Computed values

- Q³ α-cristobalite SiO₂(101) surface (4.9 SiOH nm⁻²), band of the Si-O stretch of OH bonded to Si (mixed with the motion of the slab's own bonds; the higher in wavenumber of 2 such; 2 modes per cell) at the reacting site after the step O-SiMe3* + AlMe3 → O-AlMe2* + SiMe4 (earlier: SiMe3(NMe2) binds at O-H and loses NMe2 as HNMe2), computational cell 1.6 nm² in area: r2SCAN+rVV10 (remark: such values missed their lab check in r2SCAN+rVV10; the product may have lower forms) harmonic freq. (intensity-weighted avg.) 978 cm^-1, harmonic wavenumber after deuteration (H → D) 953 cm^-1